Crystal, Space group, System, Method, Remark, Result
Ag2Al7CaSr2, "C2/m, monoclinic", "Zn_{Al} defect (6-fold site), 1 out of 21", r²SCAN+SOC, -, N(E) within ~0.4 eV of EF 0.384 states/eV per atom
B2MnW2, "P4/mbm, tetragonal", -, HSEsol, not the ground state, N(E) within ~0.4 eV of EF 0.236 states/eV per atom; spin polarization around the Fermi energy 17.24 %; maximum local spin moment 3.189 Bohr magnetons
CrRh2Sb, "I4/mmm, tetragonal", "Mn_{Cr} defect, 1 out of 8", PBEsol, -, N(E) within ~0.4 eV of EF 0.607 states/eV per atom; spin polarization around the Fermi energy -5.48 %; net μ_spin per cell 0.970 Bohr magnetons; maximum local spin moment 3.733 Bohr magnetons
TiAuZnGa, Pmmm, "neutral Au vacancy, 32-atom cell", BEEF-vdW, -, N(E) within ~0.4 eV of EF 0.675 states/eV per atom
Nb4W2Mo3, P-3m1, "Zr substituting for Nb (14-fold site), 1 in 16", PBEsol, "doubtful: the average over energy may be far from the value at the Fermi level itself, and can even change the other way", N(E) within ~0.4 eV of EF 0.598 states/eV per atom
Ge2La3Pt4, "C2/m, monoclinic", -, PBEsol, -, N(E) within ~0.4 eV of EF 0.674 states/eV per atom
AgCa4Mg, "P4/mmm, tetragonal", -, r²SCAN+rVV10, -, N(E) within ~0.4 eV of EF 0.842 states/eV per atom
Ba3Pt7Sn2, C2/m, -, HSE06, -, N(E) within ~0.4 eV of EF 0.312 states/eV per atom
CoMo5Nb6, "Immm, orthorhombic", -, HSE06, -, N(E) within ~0.4 eV of EF 0.473 states/eV per atom
CF2Ti2 MXene, -, -, SG4, -, N(E) within ~0.4 eV of EF 0.328 states/eV per atom
Au, Im-3m, "Sb substituting for Au, 1 in 32", BLYP, -, N(E) within ~0.4 eV of EF 0.293 states/eV per atom
CoNi6Ti, "P4/mmm, tetragonal", "Fe_{Ni} defect (site 1 of 2), 1 out of 24", r²SCAN+rVV10, -, N(E) within ~0.4 eV of EF 0.780 states/eV per atom; spin polarization around the Fermi energy -66.62 %; net μ_spin per cell 18.8 Bohr magnetons; maximum local spin moment 2.770 Bohr magnetons